First-principles data

| Formula | Space group | Theory | Remark | Formation enthalpy [eV atom⁻¹] | experiment |
|---|---|---|---|---|---|
| Au2Cs2Se3S | Amm2, #38 | PET-OMat-S (machine-learned potential) | - | -0.6 | - |
| MgSr3O | Pm-3m, #221 | WC | doubtful: it includes the strain energy of another functional's geometry | -1.1 | - |
| In4S4TeSe | Imm2, #44 | r2SCAN+D3(BJ) | doubtful: it includes the strain energy of another functional's geometry | -0.7 | - |
| LiPS | P21/m, #11 | rVV10 | - | -0.8 | - |
| TiWSiN | Pmm2, #25 | HSE | doubtful: it includes the strain energy of another functional's geometry | -0.4 | - |
| Nb5TaSi4 | P4/m, #83 | GGA-PBEsol | - | -0.7 | - |
| RuGe2 | I4/mcm, #140 | GAM | - | -0.2 | - |
| Cd2PbSSe2 | P3m1, #156 | r²SCAN | - | -0.7 | - |
| Al4Ba | I4/mmm, #139 | GGA-PBEsol | - | -0.3 | formation enthalpy = -28 kcal/mol, or -0.243 eV/atom (298 K) |
| NiTiGe | P-62m, #189 | MACE-MPA-0 (machine-learned potential) | - | -0.7 | - |
| Hf3TaO | Pm-3m | r²SCAN | - | -1.1 | - |
| Al2GaScO6 | R3m, #160 | N12 | doubtful: it includes the strain energy of another functional's geometry | -2.8 | - |